Simulation summary

- amorphous ZrF4, reaction ZrH* + 3 F* → Zr vacancy + ZrHF3(g) at a top Zr atom (originally bonded to 6 F), 1.39 nm² cell: ωB97M-V//r2SCAN+rVV10 (remark: not checked against measurements; one site of one small amorphous model) desorption energy of the etch product 3.06 eV
- 5-coordinated surface site of GaF₃ (011̄2), reaction GaBr* + 2 F* → Ga vacancy + GaF2Br(g) at a top Ga atom (originally bonded to 5 F), in-plane supercell area: 2.01 nm2: rev-vdW-DF2//r2SCAN+rVV10 (remark: not checked against measurements; a state may be metastable) desorption energy of the etch product 3.44 eV
- unpassivated MgO(100) surface, reaction MgCl2(CH3CN)* + 2 H* (on O) → Mg vacancy holding 2 H + MgCl2(CH3CN)(g) at a top Mg atom (originally bonded to 5 O), in-plane supercell area: 1.41 nm2: RPBE//r2SCAN+rVV10 (remark: not checked against measurements; a state may be metastable) desorption energy of the etch product 1.10 eV
- bare rutile-phase SnO₂(110) slab, reaction Sn(OiPr)4* + 4 H* (on O) → Sn vacancy holding 4 H + Sn(OiPr)4(g) at a top Sn atom (originally bonded to 5 O), in-plane supercell area: 1.29 nm2: HSE06-D3(BJ)//r2SCAN+rVV10 (remark: not checked against measurements; a state may be metastable; sensitive to the slab's thickness) desorption energy of the etch product 3.64 eV
- CuCl (110) surface, reaction Cu(py)* + Cl* → Cu vacancy + CuCl(py)(g) (py = pyridine) at a top Cu atom (originally bonded to 3 Cl), in-plane supercell area: 1.60 nm2: r2SCAN+rVV10 (remark: not checked against measurements; the whole slab distorted, so it may not be the real surface) desorption energy of the etch product 1.92 eV
- InF₃ (011̄2) surface, reaction In(OiPr)3* → In vacancy + In(OiPr)3(g) at a top In atom (originally bonded to 6 F), in-plane supercell area: 1.17 nm2: ωB97M-V//r2SCAN+rVV10 (remark: not checked against measurements; a state may be metastable) desorption energy of the etch product 5.09 eV
- α-AlF₃(011̄2), five-coordinated site, reaction Al(NMe3)* + 3 F* → Al vacancy + AlF3(NMe3)(g) at a top Al atom (originally bonded to 5 F), in-plane supercell area: 1.92 nm2: RPBE//r2SCAN+rVV10 (remark: not checked against measurements) desorption energy of the etch product 2.10 eV
- AgCl(100), reaction Ag(CO)* + Cl* → Ag vacancy + AgCl(CO)(g) at a top Ag atom (originally bonded to 4 Cl), 1.81 nm² cell: r2SCAN+rVV10 (remark: not checked against measurements; the whole slab distorted, so it may not be the real surface) desorption energy of the etch product 2.04 eV
- fluorinated m-HfO₂(1̄11), F areal density 18.3 × 10¹⁴ cm⁻², reaction Hf(PMe3)2* + 4 F* → Hf vacancy + HfF4(PMe3)2(g) at a top Hf atom (originally bonded to 6 F; already out on the surface, 6.3 Å from its lattice site), restructured surface, 1.31 nm² supercell: RPBE//r2SCAN+rVV10 (remark: not checked against measurements; a state may be metastable; the surface has many rebuilt forms, and lower ones may exist; the surface is metastable, as it has a lower form) desorption energy of the etch product 0.83 eV
- YF3(010) with one added YF3 unit, reaction Y(hfac)2* + F* → YF(hfac)2(g) at the added Y atom (originally bonded to 6 F), 1.66 nm² cell: HSE06-D3(BJ)//r2SCAN+rVV10 (remark: not checked against measurements) desorption energy of the etch product 2.53 eV
- ZnF₂(110) with one added ZnF₂ unit, reaction Zn(TMEDA)* + 2 F* → ZnF2(TMEDA)(g) (TMEDA = tetramethylethylenediamine) at the added Zn atom (originally bonded to 5 F), in-plane supercell area: 1.65 nm2: HSE06-D3(BJ)//r2SCAN+rVV10 (remark: not checked against measurements) desorption energy of the etch product 2.94 eV
- HfF₄ (100) surface, reaction Hf(dmae)2* + 2 F* → Hf vacancy + HfF2(dmae)2(g) (dmae = 2-dimethylaminoethoxide) at a top Hf atom (originally bonded to 6 F), in-plane supercell area: 1.52 nm2: ωB97M-V//r2SCAN+rVV10 (remark: not checked against measurements; a state may be metastable) desorption energy of the etch product 4.44 eV
- CuCl₂ (001) surface, reaction Cu(CF3COO)* + Cl* → Cu vacancy + CuCl(CF3COO)(g) at a top Cu atom (originally bonded to 4 Cl), in-plane supercell area: 1.67 nm2: rev-vdW-DF2//r2SCAN+rVV10 (remark: not checked against measurements; a lower magnetic state may exist; its electronic state is in doubt) desorption energy of the etch product 2.34 eV
- Co(0001) with an adatom, reaction Co(hfac)2* → Co(hfac)2(g) at the added Co atom (originally bonded to 3 Co), 1.31 nm² cell: r2SCAN+rVV10 (remark: not checked against measurements; another spin state is close in energy; crowded by its periodic images) desorption energy of the etch product 4.26 eV
- BaF₂ (111) surface, reaction Ba(OCH3)2* → Ba vacancy + Ba(OCH3)2(g) at a top Ba atom (originally bonded to 7 F), in-plane supercell area: 1.48 nm2: RPBE//r2SCAN+rVV10 (remark: not checked against measurements) desorption energy of the etch product 3.73 eV
- MnCl₂ (101̄4) surface, reaction Mn(SMe2)* + 2 Cl* → Mn vacancy + MnCl2(SMe2)(g) at a top Mn atom (originally bonded to 5 Cl), in-plane supercell area: 1.58 nm2: HSE06-D3(BJ)//r2SCAN+rVV10 (remark: not checked against measurements) desorption energy of the etch product 3.07 eV
- SnF4(001), reaction SnI2* + 2 F* → Sn vacancy + SnF2I2(g) at a top Sn atom (originally bonded to 6 F), 1.65 nm² cell: r2SCAN+rVV10 (remark: not checked against measurements; a state may be metastable) desorption energy of the etch product 3.06 eV
- 5-coordinated surface site of ScF₃ (100), reaction Sc(SCH3)3* → Sc vacancy + Sc(SCH3)3(g) at a top Sc atom (originally bonded to 5 F), in-plane supercell area: 1.62 nm2: r2SCAN+rVV10 (remark: not checked against measurements; a state may be metastable; includes a rearrangement of the surface; the vacancy's form may be peculiar to r2SCAN+rVV10) desorption energy of the etch product 5.93 eV
- surface-fluorinated α-Al₂O₃(0001), 10.2 F nm⁻², reaction Al(acnac)* + 2 F* → Al vacancy + AlF2(acnac)(g) (acnac = 4-iminopent-2-en-2-olate) at a top Al atom (originally bonded to 3 F and 3 O), restructured surface, 1.37 nm² supercell: rev-vdW-DF2//r2SCAN+rVV10 (remark: not checked against measurements; the surface has many rebuilt forms, and lower ones may exist) desorption energy of the etch product 4.84 eV
- NiCl₂(101̄4) with one added NiCl₂ unit, reaction NiI* + Cl* → NiClI(g) at the added Ni atom (originally bonded to 4 Cl), in-plane supercell area: 1.44 nm2: ωB97M-V//r2SCAN+rVV10 (remark: not checked against measurements) desorption energy of the etch product 1.56 eV
- bare NiO(100), reaction NiCl2(PMe3)* + 2 H* (on O) → Ni vacancy holding 2 H + NiCl2(PMe3)(g) at a top Ni atom (originally bonded to 5 O), 1.38 nm² cell: RPBE//r2SCAN+rVV10 (remark: not checked against measurements; a structure isn't fully relaxed; another spin state is close in energy) desorption energy of the etch product 0.49 eV
- LaF₃ (0001) surface, reaction La(OH)2* + F* → La vacancy + LaF(OH)2(g) at a top La atom (originally bonded to 9 F), in-plane supercell area: 1.33 nm2: rev-vdW-DF2//r2SCAN+rVV10 (remark: not checked against measurements) desorption energy of the etch product 5.56 eV